formula  symmetry  case  functional  remark  result
CrTaMoO₆  C2/c  -  r2SCAN+U  -  energy above hull 68 meV/atom; density 7.15 g/cm³; formation energy with spin-orbit coupling -2.531 eV/atom
C4H16Cl4CuN2O2  C2/c  -  r2SCAN+rVV10  -  mean Bader basin volume (N) 10.1 Å³; mean Bader basin volume (H) 4.1 Å³; mean Bader basin volume (Cu) 13.2 Å³; mean Bader basin volume (C) 7.9 Å³; mean Bader basin volume (O) 20.5 Å³; mean Bader basin volume (Cl) 30.8 Å³
YMg₃Zn₄  P4/mmm  -  r2SCAN  -  states at the Fermi level per eV per atom of its element (Y 4d) 1.28; states at the Fermi level per eV per atom of its element (Zn 3d) 0.007
C₆H₁₃Cl₂Fe₂NO₁₁  Cc  -  r2SCAN+U+rVV10 shifted to the HSE06 gap  -  refractive index at long wavelengths 1.65; electronic permittivity 2.71; refractive index at 589 nm 1.68; birefringence at long wavelengths 0.039; birefringence at 589 nm 0.050; Abbe number 22
Ta₂Ni₃Se₈  Pbam  -  r2SCAN  -  elastic constant (C44) 15.8 GPa; elastic constant (C55) 19.7 GPa; elastic constant (C66) 30.9 GPa
TiCu5Au6  Immm  -  r2SCAN  -  mean Bader charge (Ti) 1.61 e; mean Bader charge (Cu) 0.34 e; mean Bader charge (Au) -0.55 e
Hf6C4P  Cmcm  -  r2SCAN  -  mean interband ε2 from 800 to 2500 nm 28
CuSbAsO6  C2/c  121Sb Mössbauer spectrum  r2SCAN  -  isomer shift against InSb (Sb) 7.83 mm/s; quadrupole coupling (Sb) -4.19 mm/s; field gradient Vzz (Sb) 9.55 ×10²¹ V/m²; field gradient's asymmetry (Sb) 0.91
Ba8PdAs2  C2/m  -  r2SCAN  -  states at the Fermi level 0.71 per eV per atom
BaSn₂S₃  C2/c  -  HSE06  -  calculated least direct gap 1.56 eV; calculated band gap with spin-orbit coupling 1.46 eV; calculated least direct gap with spin-orbit coupling 1.54 eV
CaFe2O4-type BaDy₂S₄  -  -  HSE06  4f levels left out  calculated least direct gap 2.58 eV
lanthanum sesquichloride  C2/m  -  r2SCAN+rVV10  -  formation energy -2.3 eV per atom